| crystal | symmetry | system | theory | result |
|---|---|---|---|---|
| tetragonal hafnium titanium silicide HfTiSi | P4/nmm, tetragonal | +1.6% uniaxial strain along [110] | r²SCAN+SOC | density of states N(E) averaged over approximately E_F ± 0.2 eV 0.782 states/eV per atom; strain energy 2.814 meV atom⁻¹; uniaxial stress σ (positive in tension) 3.389 GPa |
| tetragonal titanium germanide TiGe | P4/mmm, tetragonal | - | WC | density of states N(E) averaged over approximately E_F ± 0.2 eV 0.814 states/eV per atom |